First-principles data

With HSE06 ΔSCF on r2SCAN+rVV10 geometries, we obtain for a C atom (in a molecule with no bond to the surface; bonded to 3 C and Ru; one of 3 alike) of intact adsorbed (2,4-dimethylpentadienyl)(ethylcyclopentadienyl)ruthenium on am-SiO2 with a surface OH concentration of 4.1 per nm² (adsorbate coverage of 0.69 per nm²) (remark: not checked against measurements; one small patch, and a learned potential made the glass; the surface is metastable, as it has a lower form) a core-level C 1s binding-energy shift (relative to C bonded to 3 C and Ru in gaseous Ru(EtCp)(dmpd), a mean over 3 such atoms) of 0.23 eV.
Calculations on a Zn atom (bonded to 4 O at 1.91 to 2.03 Å) (the highest in coupling of 3 such) in amorphous indium zinc oxide with an atomic In:Zn ratio of 1:5 (defect-free quenched configuration #4) with r²SCAN (remark: such values missed their lab check; a learned potential made the glass) yield a C_Q (e²qQ/h) of ⁶⁷Zn of 25.9 MHz and a quadrupolar asymmetry parameter η_Q of 0.74.
Calculations on a pair made of Ga-site Ca and the H interstitial (Ca_Ga–H_i) in wurtzite gallium nitride in P63mc (charge +1, spin 1/2, about C1 symmetry, nucleus: Ca with 4 N at 2.20 to 2.28 Å, part of the defect, 2.28 Å from the atom with the most spin) with HSE06 (remark: the isotropic part lacks core polarization) yield a Ca-43 hyperfine principal value with the smallest modulus of -14.2 MHz, a ⁴³Ca principal hyperfine constant A_2 (middle in magnitude) of -14.3 MHz and a largest-magnitude principal value of the ⁴³Ca hyperfine tensor of -30.7 MHz.
Calculations on wz-BeO with a cation-site Zn concentration of 50% (zero stress, one Be24Zn24O48 SQS supercell, coherent switching path through the planar layered-hexagonal structure) with PBEsol yield a P_s along c (ΔP/2) of 101.0 μC cm⁻².